Calculated properties

CoNi₂Ga (P4/mmm) was studied in DFT-PBEsol, where its density of states within about 0.2 eV of the Fermi energy equals 1.085 states/eV per atom, its Fermi-surface average of vF equals 2.086 10⁵ m/s, its electron spin polarization in an energy window around EF equals -68.20 %, its shear modulus (VRH average) equals 75.77 GPa, its Young's modulus (Voigt–Reuss–Hill average) equals 202.4 GPa and its elastic constant C11 equals 240.5 GPa.